formula	space group	system	method	remark	result
α-cristobalite SiO2(101) surface with 4.9 single silanol groups per nm²	-	band of the O-H stretch of weakly hydrogen-bonded OH bonded to Si (one mode per cell) at the reacting site before the step O-HfBr3* + H2S → O-HfBr2(SH)* + HBr (earlier: HfBr4 binds at O-H and loses Br as HBr), 1.6 nm² supercell	rev-vdW-DF2	such values missed their lab check in r2SCAN+rVV10	harmonic wavenumber 3478 cm-1
amorphous oxide with a metal composition of In:Ga:Zn = 1:1:2	-	O atom (bonded to 1 In, 1 Ga and 1 Zn; 2.98 Å from the defect) at interstitial H (charge -1; as H on metal; nearest metals Zn at 1.7 Å, In at 2.0 Å, In at 2.8 Å, Zn at 3.1 Å and Ga at 3.4 Å)	LAK on r2SCAN geometries	such values missed their lab check; a learned potential made the glass; usually not the lowest form at this charge	quadrupole coupling C_Q of ¹⁷O 4.97 MHz
alpha-beryllium oxide	-	As interstitial, direction-averaged, defect charge +3, carrier-phonon scattering not included	r2SCAN + T-matrix and Boltzmann transport	this method missed its lab check on dopants that give free carriers; the defect's scattering is probably a little low	threshold defect concentration (lowering the lattice thermal conductivity at 300 K by 10%) 2.6e+18 cm⁻³; threshold defect concentration (lowering the lattice thermal conductivity at 300 K by 50%) 2.8e+19 cm⁻³
hydroxylated β-Ga2O3(010) (5.8 terminal + 5.8 bridging OH per nm²) with adsorbed MoCl5	-	molecular adsorption, coverage 0.73 nm⁻²	r2SCAN+rVV10	not checked against measurements; at best metastable, as a reacted form is lower in r2SCAN+rVV10; a bond of the surface opens	adsorption energy (negative if bound) -2.34 eV
substitutional C at the Si site near the interface between SiO2 and the polar faces of 4H-SiC	-	1.4 Å from the SiO2/4H-SiC(000-1) C-face interface (interface 2), on the 4H-SiC side	r2SCAN	one site in one model; one charge is only metastable; the same calculation in HSE06 missed its lab check	transition level above valence band of 4H-SiC (+1/0) -0.28 eV; transition level above valence band of 4H-SiC (0/-1) 3.00 eV
amorphous oxide with a metal composition of In:Ga:Zn = 1:3:2	-	O atom (bonded to 2 Ga and 1 Zn; 3.23 Å from the defect) at an O vacancy with one H 3.6 Å away (charge -1; as H on metal; the missing O was bonded to 1 Ga and 3 Zn; the metals nearest to the vacant site are Zn at 1.2 Å, Ga at 1.6 Å, Zn at 2.4 Å, Ga at 3.0 Å and Ga at 3.5 Å)	r2SCAN	not checked against measurements; a learned potential made the glass; metals trap two of the electrons, and in HSE06 such forms are almost never as stable as charge +1; without the cell's charged background, about 0.2 eV higher per unit of positive charge; with the core hole its sign may differ	initial-state O 1s binding-energy shift (relative to its element's mean in the defect-free film) -0.14 eV; initial-state O 1s binding-energy shift (relative to the same atom without the defect) -0.44 eV
adsorbed CH3C(O)O on Pt(111)	-	-	rev-vdW-DF2	-	shortest bond from adsorbate O to surface Pt 2.10 Å; longest C-H bond length within the adsorbate 1.10 Å; C-C bond length within the adsorbate 1.51 Å; C-O bond length within the adsorbate 1.27 Å
aminated monoclinic HfO2(001), with 3.8 bridging NH2 and 3.8 bridging OH per nm²	-	recoil ejection of H from the surface, kick along the outward normal to the H atom, which has 1 H-O bond to the surface and lies 1.39 Å below the highest atom, 1.06 nm² cell at 0 K, one trajectory after a recoil of 6.002 eV	r2SCAN molecular dynamics	-	kinetic energy of the H along the normal (at 40.21 fs) 0.18 eV
N adatom on Ir(111) precovered with 5.8 N atoms per nm²	-	1.03 nm² surface supercell	rev-vdW-DF2	-	shortest bond from adsorbate N to surface Ir 1.97 Å
Si–O bond cleavage in SiF3-OSi(OH)3 (a cluster model of SiO2) by H3PO4 in aqueous solution	-	no extra explicit H2O, [etchant] = 1 M, associative mechanism	ωB97M-V/SMD//B3LYP-D4	this method missed its lab check; the change with temperature is unreliable	Gibbs energy barrier at 80 °C (largest rise from the reactants or any minimum reached first) 66.7 kJ/mol; log10 of the Eyring rate per bond in s⁻¹ (80 °C, 1 mol/L of etchant) 3.0; Gibbs energy barrier at 160 °C (largest rise from the reactants or any minimum reached first) 81.8 kJ/mol; log10 of the Eyring rate per bond in s⁻¹ (160 °C, 1 mol/L of etchant) 3.1
β-Si3N4(0001) (NH2: 6.0 nm⁻², NH: 6.0 nm⁻²)	-	band of the symmetric N-H stretch of NH2 bonded to Hf (2 modes per cell) at the reacting site after the step N-Hf(NH2)(NEtMe)2* + NH3 → N-Hf(NH2)2(NEtMe)* + HNEtMe (earlier: Hf(NEtMe)4 binds at N-H and loses NEtMe as HNEtMe, then NH3 replaces the grafted group's NEtMe with NH2, releasing HNEtMe), 1.5 nm² supercell	PBEsol	such values missed their lab check in r2SCAN+rVV10; the product may have lower forms	harmonic wavenumber (intensity-weighted mean) 3415 cm-1
*BH3 → *BH2 + *H on Mo(110) predosed with oxygen to 10.7 atoms nm⁻²	-	1.12 nm² surface supercell	harmonic transition-state theory on rev-vdW-DF2	this method missed its lab check on clean surfaces' barriers; the layer rearranges into a higher form than its reference, and a lower one may exist; the layer rearranges into a lower form than its reference; the layer has a lower arrangement that the search missed	log10 of the backward rate constant in s⁻¹ (300 °C, per site at unit coverages) 10.1
SrO-terminated SrVO3(001) top electrode / P4mm BaTiO3(001) / SrO-terminated SrRuO3(001) bottom electrode stack in short circuit	-	17 cation planes thick, ending in TiO2, cubic perovskite SrRuO3 and cubic perovskite SrVO3 strained to fit the film, abrupt single-domain model, polarized away from the top interface, at the interface that the polarization points toward	r2SCAN+rVV10	not checked against measurements	distance from the film's outermost cations to the electrode's first plane 1.88 Å; buckling of the electrode's first plane 0.11 Å; Bader charge of the nearer half of the electrode 0.58 e/nm²; mean Bader charge of the film's outermost O -1.31 e; greatest height of the film's O beyond its outermost cations -0.08 Å
polar o-Hf0.5Zr0.5O2 with 3.12% of the cations replaced by Ba and 1.56% of the O sites left vacant as compensation	-	film orientation (111), -3% biaxial strain, Zr16Hf15BaO63 simulation cell, one quasi-random structure	r2SCAN+rVV10	-	mean polar displacement of the anions from their fluorite sites 0.312 Å
bixbyite indium oxide	-	Li at the In position, charge 0, C2 symmetry, local vibrational mode: the highest of 3, mainly a stretch of O-O	RPBE at r2SCAN's lattice	its lab check passed, but had no case like this	harmonic wavenumber (80-site cell, one k-point) 776 cm-1
the aqueous equilibrium [Zr(OH)4(H2O)2] + C4H6O5 ⇌ [Zr(C4H4O5)(OH)2(H2O)2] + 2 H2O	-	ligand, in any protonation state: L-malate	PBE0-D3(BJ)/SMD//B3LYP-D4 with 12 explicit outer waters	not checked against measurements, and ωB97M-V/SMD's mean absolute error on binding constants is 2.5 log units	log10 of the equilibrium constant at 25 °C 8.3
interstitial S in the subsurface of ferromagnetic Co(0001)	-	areal sulfur concentration 2.1 nm⁻², lowest-energy configuration with the atom 2.15–4.3 Å below the surface	rev-vdW-DF2	this method missed its lab check on pure metals; metastable, as a structure with a displaced host atom lies lower	absorption energy (S taken from gaseous H2S minus H2, negative if exothermic) 2.40 eV; energy relative to S on the surface 4.48 eV
amorphous In-Ga oxide (In:Ga = 3:1)	-	O atom (bonded to 4 In; 3.74 Å from the defect) at interstitial H (charge +1; as a hydroxyl; nearest metals In at 2.6 Å, In at 2.6 Å, In at 2.6 Å, In at 2.8 Å and In at 3.2 Å)	r2SCAN	not checked against measurements; a learned potential made the glass; includes a lasting rearrangement of the glass; without the cell's charged background, about 0.2 eV higher per unit of positive charge; with the core hole its sign may differ	initial-state O 1s binding-energy shift (relative to its element's mean in the defect-free film) 0.58 eV; initial-state O 1s binding-energy shift (relative to the same atom without the defect) 0.22 eV
tungsten	-	diffusion of W-site Nb via W vacancies, path: the lowest for long-range travel	RPBE	the same calculation in PBEsol missed its lab check	lowest principal value of the saddle's elastic dipole less the ground state's orientation average (positive if it expands the crystal) -4.5 eV; middle principal value of the saddle's elastic dipole less the ground state's orientation average (positive if it expands the crystal) 4.1 eV; highest principal value of the saddle's elastic dipole less the ground state's orientation average (positive if it expands the crystal) 4.6 eV
4H-silicon carbide	-	Be at the Si position complexed with B at the Si position, 4H polytype, charge -1, C1 symmetry, local vibrational mode: the 3rd highest of 3, mostly of atoms other than the defect's B and Be, in a phonon gap	HSE06 at r2SCAN's lattice	its lab check passed, but had no case like this	harmonic wavenumber 714 cm-1
amorphous In-Ga oxide (In:Ga = 2:1)	-	In atom (with a share of the trapped electrons; neighbours O at 2.06, 2.08, 2.29, 2.29 and 2.55 Å; nearest metal In at 2.83 Å; 2.67 Å from the defect) at interstitial H (charge -1; as a hydroxyl; nearest metals Ga at 2.5 Å, In at 2.6 Å, In at 2.7 Å, Ga at 2.8 Å and In at 3.5 Å)	r2SCAN	such values missed their lab check, which had only other elements; a learned potential made the glass; it may ionize in a larger cell; metals trap two of the electrons, and in HSE06 such forms are almost never as stable as charge +1	quadrupole coupling C_Q of ¹¹⁵In 350 MHz; field-gradient asymmetry η 0.62
Al atom dissolved interstitially in amorphous Hf2Si2O5N2	-	q = +1, cell-to-cell mean	r2SCAN	a learned potential made the glass	Bader charge of Al (at the transition state of migration) 2.15 e; net spin moment (at the transition state of migration) 0.0 μB; distance from Al to its nearest atom (at the transition state of migration) 1.75 Å; strain energy of the glass (at the transition state of migration) 7.45 eV
wurtzite AlN	P63mc	Zn on Al's site next to a vacancy of N, charge -1, spin 1/2, about Cs symmetry, nucleus: Al with 4 N at 1.87 to 1.90 Å, 5.9 Å from the atom with the most spin, mean of 2 alike	DD-PBE0 on HSE06 geometries	the isotropic part lacks core polarization	isotropic ²⁷Al hyperfine coupling a 13.0 MHz; axial ²⁷Al hyperfine coupling b (A∥ = a + 2b) 1.17 MHz
cleavage of SiHCl3* into SiHCl2* + Cl* on a tetragonal WSi2(112) slab terminated by Si and pre-covered by 9.6 CO per nm²	-	1.24 nm² surface supercell	harmonic transition-state theory on RPBE//rev-vdW-DF2	the surface itself rearranges; the layer rearranges into a lower form than its reference; the layer has a lower arrangement that the search missed; counts from the reactant's rearranged layer; the top may be too high, as its layer is in a higher form than the reactant's; the search may have missed a lower arrangement of the layer; may include a further rebuilding of the surface; the layer is metastable; the reactant is unbound in this method, so this means little	log10 of the forward rate constant in s⁻¹ (200 °C) -9.1; log10 of the forward rate constant in s⁻¹ (300 °C) -5.5; log10 of the forward rate constant in s⁻¹ (400 °C) -2.9
bare GaN(10-10)	-	O atom (bonded to H and C; donating an H bond to N) of intact adsorbed hexafluoroacetylacetone (enol), coverage 1.01 per nm²	HSE06 ΔSCF on r2SCAN+rVV10 geometries	its lab check passed, but had no case like this; at best metastable, as a reacted form is lower	core-level O 1s binding energy (from the vacuum level of the adsorbate-free surface, calibrated to one measured line) 536.45 eV
pristine In0.5Ga0.5As (110) facet	-	surface As atom (bonded to 2 Ga and In, and to Ga of the adsorbate; 0.4 Å below the adsorbate-free surface's top heavy atom) beside reacted GaMe3 (split into C2H6Ga (on As) and CH3 (on Ga)), adsorbed at an areal density of 0.69/nm²	HSE06 ΔSCF on r2SCAN+rVV10 geometries	its lab check passed, but had no case like this; the alloy is an ordered stand-in; other products may be lower	core-level As 3d5/2 binding-energy shift (relative to the substrate's own line) 0.21 eV
gaseous SnPhCl3	-	name: trichloro(phenyl)tin	G0W0@ωB97X-D3(BJ)//ωB97X-D3(BJ)	not checked against measurements	binding energy of occupied level 14 (counted from the highest, with levels of like energy grouped) 18.0 eV; binding energy of occupied level 15 (counted from the highest, with levels of like energy grouped) 20.2 eV; binding energy of occupied level 16 (counted from the highest, with levels of like energy grouped) 24.1 eV; binding energy of occupied level 17 (counted from the highest, with levels of like energy grouped) 24.7 eV; binding energy of occupied level 18 (counted from the highest, with levels of like energy grouped) 25.5 eV; binding energy of occupied level 19 (counted from the highest, with levels of like energy grouped) 27.0 eV
O vacancy holding one H in amorphous In-Sn oxide (In:Sn = 9:1)	-	Fermi level at the CB minimum, reservoirs ½O2 and ½H2	DD-PBE0	a learned potential made the glass; not checked against measurements; some of its traps are shallow in r2SCAN, and may ionise in a larger cell; at some sites another trap is over 1 eV lower	standard deviation over sites of the formation energy (charge -1) 1.11 eV
one additional Cl atom incorporated in an amorphous Ta75Si25 matrix	-	averaged over structural models, excluding tunneling	RPBE + harmonic transition-state theory on rescaled r2SCAN geometries and vibrations	not checked against measurements; a most stable site has a host atom moved to another place, and a lower one may have been missed; the glass itself settled at a site, which makes this unsure; for H in metallic glasses such barriers are mostly above the measured ones; a learned potential made the glass; may be off by several orders of magnitude	log10 of the diffusivity in m²/s (25 °C) -43.4; log10 of the diffusivity in m²/s (100 °C) -36.0; log10 of the diffusivity in m²/s (400 °C) -22.9
amorphous In-Ga-Zn oxide (In:Ga:Zn = 1:4:1)	-	Ga atom (neighbours O at 1.92, 2.00, 2.02 and 2.04 Å; H at 1.60 Å; nearest metal Ga at 2.91 Å; 1.6 Å from the defect) at an O vacancy holding one H (charge +1; as H on metal; the missing O was bonded to 1 In and 2 Ga; nearest metals Ga at 2.1 Å, In at 2.5 Å, Ga at 2.6 Å, Ga at 3.2 Å and Ga at 3.4 Å)	HSE06 ΔSCF on r2SCAN geometries	not checked against measurements; a learned potential made the glass; without the cell's charged background, about 0.2 eV higher per unit of positive charge	core-level Ga 2p binding-energy shift (relative to its element's mean in the defect-free film) -0.11 eV
V_O + 2 H near the a-HfO2/a-Al2O3 interface	-	depth in a-Al2O3 = 0.1 Å, relative to interface 1	r2SCAN	one site in one model; one charge is only metastable; the passivant doesn't stay bonded at the defect; the defect moves or rebonds away from this site; a nearby site is lower; a lower state of another sort isn't counted; its depth differs with its charge; the same calculation in HSE06 missed its lab check	transition level above valence band of amorphous HfO2 (+4/+3) 5.10 eV
the product complex of the gas-phase protolysis Hf(N(CH3)2)4 + CH3CH(CH3)OH → Hf(CH3CH(CH3)O)(N(CH3)2)3 + HN(CH3)2	-	singlet	ωB97X-D3(BJ)	-	Hf-N distance (bond that the reaction breaks) 2.49 Å; Hf-N Mayer bond order (bond that the reaction breaks) 0.29; H-O distance (bond that the reaction breaks) 2.82 Å; H-O Mayer bond order (bond that the reaction breaks) 0.00; Hf-O distance (bond that the reaction forms) 1.99 Å; Hf-O Mayer bond order (bond that the reaction forms) 0.96